HSE06 on r2SCAN geometries gives an O atom (bonded to 1 In and 3 Zn; 3.18 Å from the defect) at interstitial H (charge -1; as a hydroxyl; nearest metals Zn at 2.3 Å, In at 2.5 Å, In at 2.7 Å, In at 2.8 Å and In at 2.9 Å) in amorphous In-Zn-O with In:Zn = 2:1 (remark: such values missed their lab check; a learned potential made the glass; it may ionize in a larger cell; metals trap two of the electrons, and in HSE06 such forms are almost never as stable as charge +1) a C_Q (e²qQ/h) of ¹⁷O of -2.53 MHz. r2SCAN gives near-interfacial O_i defect in an a-ZrO$_{2}$/a-Al$_{2}$O$_{3}$ stack (a-ZrO$_{2}$ side, 2.7 Å from interface 1, nearest neighbors 1 Al and 1 O (q = +2), 3 Al (q = -2)) (remark: one site in one model; the glass itself may hold the carrier; includes a wider rearrangement of the stack; the defect moves or rebonds away from this site; its depth differs with its charge; the same calculation in HSE06 missed its lab check) a trap energy E$_{T}$ − E$_{V}$ for the +1/0 transition, with respect to the a-ZrO$_{2}$ valence band of 0.28 eV. r2SCAN molecular dynamics predicts that one impact of a neutral 50 eV Ar atom on reconstructed clean β-Si$_{3}$N$_{4}$(0001) (along the surface normal, aimed 0.1 Å off the outermost atom (N), line of flight 0.10 Å from N at the top and 1.47 Å from Si 0.6 Å down from the top, substrate at 0 K) (remark: the slab is thin for this impact; one trajectory, not a mean) has a maximum depth d$_{max}$ of Ar below the topmost host atom (negative above it) of 1.29 Å. HSE06 ΔSCF on r2SCAN+rVV10 geometries predicts that a Cl atom (in BCl2; bonded to B) of the adsorbed product of the step BCl3 → BCl2* + Cl* on pristine α-Al$_{2}$O$_{3}$(0001) (adsorbed at an areal density of 0.73/nm²) (remark: not checked against measurements; the product may have lower forms) has a Cl 2p3/2 binding energy minus that of Cl bonded to B in gaseous BCl$_{3}$ of -0.10 eV. rev-vdW-DF2//r2SCAN+rVV10 predicts that the etch step CHF3(g) → CHF2 (on 1 O and 1 Ti) + F (on 1 Ti) (CHF3 breaking its C-F bond) on clean TiO$_{2}$(110) (rutile) (1.15 nm² supercell) (remark: not checked against measurements; sensitive to the slab's thickness) has an adsorption energy E$_{ads}$ prior to reaction, with negative values for exothermic adsorption of -0.47 eV and an energy of reaction, separated reactants to product of -1.64 eV. rev-vdW-DF2 gives CH$_{3}$O adsorbate on Ru(0001) predosed with 1.3 dmbd per square nanometre (1.59 nm² cell, dmbd: 2,3-dimethylbutadiene) a d$_{min}$(O–Ru), adsorbate O to surface Ru of 2.18 Å, a C–H bond distance in the adsorbate of 1.10 Å and a C–O bond distance in the adsorbate of 1.42 Å. r2SCAN+rVV10//rev-vdW-DF2 gives HCHO(ad) → CH$_{2}$(ad) + O(ad) on Cp/Rh(111) (Cp precoverage 1.9 × 10¹⁴ cm⁻²) (supercell area of 1.57 nm²) (remark: the same calculation in rev-vdW-DF2 missed its lab check on clean surfaces' barriers; the slab's lower magnetic state isn't used; the clean surface's cell may differ in width) a transition-state energy relative to that on the clean surface, both referenced to the gas phase of 0.01 eV. B2GP-PLYP-D3(BJ)//ωB97X-D3(BJ) gives the gas-phase dissociative electron attachment e⁻ + FeCpEt(CO)2 → FeCpEt(CO)⁻ (rearranged) + CO (remark: not checked against measurements; the double hybrid and the other functionals disagree; spin-contaminated) an E$_{th}$ (thermochemical, 0 K) of 1.62 eV. HSE06 on r2SCAN geometries gives an O atom (bonded to 4 Zn at 1.90 to 2.12 Å) in amorphous In-Zn oxide (In:Zn = 1:2) (defect-free, quenched sample 4) (remark: such values missed their lab check; a learned potential made the glass) a C_Q (e²qQ/h) of ¹⁷O of -3.09 MHz. PBEsol ΔSCF on r2SCAN+rVV10 geometries predicts that a surface O atom (bonded to H and 2 La; accepting an H bond from O; 0.2 Å above the adsorbate-free surface's top heavy atom) beside the adsorbed product of the step O-Ta(NMe2)4* + H2O → O-Ta(NMe2)3(OH)* + HNMe2 (earlier: Ta(NMe2)5 binds at O-H and loses NMe2 as HNMe2) on hydroxyl-covered hexagonal La$_{2}$O$_{3}$(0001) bearing 10.0 OH groups per square nanometer (adsorbed at an areal density of 0.83/nm²) (remark: its lab check passed, but had no case like this; one of several forms of this termination; the surface is metastable, as it has a lower form; the substrate's O line converged slowly; the product may have lower forms; a little less sure, as it converged slowly) has an O 1s CLS relative to the substrate component of 2.14 eV. G0W0@ωB97X-D3(BJ)//ωB97X-D3(BJ) predicts that gaseous GaOBr (name: bromooxogallium) has an electron binding energy of occupied level 1, numbered downward from the highest with degenerate levels taken together of 10.4 eV. TASK on r2SCAN geometries gives P-4m2 InAlP$_{2}$ doped with 6.8×10^20 cm^-3 S on P sites (3.12% substitution) (ordered alloy, periodically repeated neutral dopants, lattice constants fixed at the undoped r2SCAN values, no SOC) (remark: not checked against measurements) a Fermi level relative to the conduction band minimum in the rigid-band model of the undoped host with the same number of electrons of 0.159 eV and a g(E$_{F}$) of the undoped host in the rigid-band model at equal electron concentration of 4.7e+21 per eV per cm³. transition-state theory with Eckart tunneling on r2SCAN-D4//ωB97X-D3(BJ) gives the gas-phase oxygen transfer NbCp(CO)3 + N2O → NbOCp(CO)3 + N2 (remark: the same calculation in ωB97M-V missed its lab check on rates; overstated, as the saddle lies below the reactants; a far lower saddle may exist) a log10 of the high-pressure-limit rate constant (cm³ molecule⁻¹ s⁻¹) at 100 °C of -11.5, a log10 of the high-pressure-limit rate constant (cm³ molecule⁻¹ s⁻¹) at 200 °C of -11.9, a log10 of the high-pressure-limit rate constant (cm³ molecule⁻¹ s⁻¹) at 300 °C of -12.1 and a log10 of the high-pressure-limit rate constant (cm³ molecule⁻¹ s⁻¹) at 400 °C of -12.2. LDA predicts that HfO$_{2}$:Be (Pca2₁, 3.12% cation-site substitution, 1.56% of O sites vacant for charge balance) ((001) layer under equibiaxial strain of 0%, one Hf$_{31}$BeO$_{63}$ special quasi-random cell, domain-wall-free polarization reversal through the tetragonal phase) (remark: the same calculation in r2SCAN+rVV10 missed its lab check; the tetragonal structure is distorted; real films switch at far lower fields) has an ideal coercive field from the steepest point of the switching energy profile, forward of 12.0 MV/cm and a backward intrinsic coercive field (maximum-slope estimate from the switching path) of 12.7 MV/cm. rev-vdW-DF2//r2SCAN+rVV10 predicts that the reaction H2S(g) → SH* + H* (dissociative adsorption) at the two atoms of one dimer (bare Ge and bare Ge) on adsorbate-free Ge(001)-(2×1) (2.56 nm² supercell) (remark: r2SCAN+rVV10 missed its lab check on barriers) has an activation barrier relative to the adsorbed state of 0.38 eV, a transition-state energy relative to the separated reactants of -0.29 eV and a reverse reaction barrier of 1.09 eV. PBE0-D3(BJ)//ωB97X-D3(BJ) predicts that the gas-phase dissociation As(NH2)(OtBu)2 → As(NH2)(OtBu) + OtBu (remark: not checked against measurements) has a ΔE$_{diss}$(0 K) of 3.10 eV. ωB97X-D3(BJ) predicts that the gas-phase addition MoO2(acac)2 + SiH4 → Mo(SiH3O)(acac)2(OH) (acac: acetylacetonate) has a Mo Hirshfeld charge (product) of 0.78 e and a Si Hirshfeld charge (product) of 0.35 e. RPBE//r2SCAN+rVV10 predicts that the reaction O-InMe2* + N2O → O-InMe(OMe)* + N2 (oxidant's insertion; following O-H* + InMe3 → O-InMe2* + CH4; the grafted In is bonded to one O and one OH of the surface) on α-cristobalite SiO$_{2}$(101) with a single-silanol density of 4.9 nm⁻² (cell area 1.63 nm²) (remark: not checked against measurements) has a binding energy of the reactant to the surface (negative if bound) of 0.15 eV, a reaction energy after byproduct desorption, relative to the separated reactants of -2.30 eV, a net energy change for adsorption plus surface reaction, starting from separated reactants and excluding product desorption of -2.26 eV and a volatile by-product desorption energy of -0.04 eV. LAK on r2SCAN geometries predicts that Ga_Cd-doped wurtzite CdS (P63mc, 6.25% of Cd sites, 1.2×10²¹ cm⁻³) (regular array of uncharged dopant atoms, r2SCAN+rVV10-optimized cell of the undoped host, spin-orbit effects omitted) (remark: not checked against measurements) has an E$_{V}$(doped) − E$_{V}$(undoped) with the host cores aligned of -0.059 eV, a band-unfolding weight of the VBM state of 87 %, a percentage contribution of gallium to the valence band maximum (VBM) of 0.1 %, a CBM shift upon doping, with host-core alignment of -0.263 eV, a Bloch character retained by the conduction band edge of 85 % and an atom-projected weight of Ga at the conduction band edge E$_{C}$ of 13 %. r2SCAN gives P on Si's site next to a vacancy of Si in zinc-blende SiGe in F-43m (an ordered alloy, net spin 1 μB at charge 0 and 2 μB at charge -1) (remark: the spin is unsure; the same atoms are lower as another defect; such values missed their lab check) a photoluminescence linewidth at 0 K for recombination of a conduction-band electron with the defect in charge state 0 of 0.07 eV and a spectral width of the emission at T = 0 K (h⁺ capture, initial q = -1) of 0.05 eV. HSE06 on r2SCAN geometries predicts that a Ga atom (neighbours O at 1.79, 1.89 and 1.91 Å; nearest metal Zn at 2.69 Å; 1.82 Å from the defect) with the most spin in its sphere at an O vacancy holding one H (charge 0; as H on metal; the missing O was bonded to 1 In, 1 Ga and 2 Zn; nearest metals Ga at 1.8 Å, Zn at 1.9 Å, Zn at 2.2 Å, In at 2.4 Å and Zn at 3.4 Å) in amorphous InGaZnO4 (cooled at 270 K/ps) (remark: not checked against measurements; a learned potential made the glass; it may ionize in a larger cell; this method's Ga and In couplings were 30 to 70% too small in two measured radicals; the isotropic part lacks core polarization; this form is never the stable one in HSE06) has an isotropic hyperfine parameter for ⁶⁹Ga of 1322 MHz, a ⁶⁹Ga principal HFCC (smallest in magnitude) of 1272 MHz, an intermediate-magnitude principal value of the ⁶⁹Ga hyperfine tensor of 1276 MHz and a ⁶⁹Ga HFC tensor principal value of greatest magnitude of 1418 MHz. r2SCAN+rVV10 with HSE06 band edges gives a Cu$_{i}$ center in monoclinic BiSbTe$_{3}$ in P2/m, no. 10 (chemically ordered alloy, growth conditions giving the lowest formation energy, Δμ(Cu) = 0 eV with respect to elemental Cu) (remark: an unsure finite-size correction; a lower state may be missing; not checked against measurements) a ΔE$_{f}$(q = +1) with the Fermi energy at the VBM of 0.25 eV and an energy of defect formation with the Fermi level at the gap centre of 0.55 eV. HSE06 gives C$_{O}$–Sc$_{Zr}$ in monoclinic zirconium dioxide (charge +1, spin 1, on the O site with 3 Zr at a mean 2.09 Å, about C1 symmetry, nucleus: Zr with 6 O at 2.10 to 2.23 Å and 1 C at 2.37 Å, 2.37 Å from the atom with the most spin) a quadrupolar coupling constant of ⁹¹Zr of -38.9 MHz, a nuclear quadrupole coupling asymmetry η of 0.14, a Voronoi spin population of the atom of 0.087 electrons, a N$_{s}$↑ − N$_{s}$↓ in the atom's PAW sphere of 0.015 electrons, a N$_{p}$↑ − N$_{p}$↓ in the atom's PAW sphere of 0.006 electrons and a d contribution to the site's PAW-sphere spin magnetisation of 0.049 electrons. LC-ωPBE-D3(BJ)/SMD//B3LYP-D4 gives water-induced Zr–O bond scission in aqueous ZrF$_{3}$-OZr(OH)$_{3}$ (a molecular model of ZrO$_{2}$) (3 extra explicit H2O, pure water, hydrolysis reaction) (remark: this method missed its lab check; the change with temperature is unreliable; the metal has fewer neighbors than in many solids, so may react far more easily than its film; the metal may hold too few waters; ωB97M-V's barriers on metals are below measured ones; forms with a further bridge, which can be much lower, were left out) a lg(k/s⁻¹) per bond from Eyring theory in pure H2O at 80 °C of 5.2 and a lg(k/s⁻¹) per bond from Eyring theory in pure H2O at 160 °C of 6.7.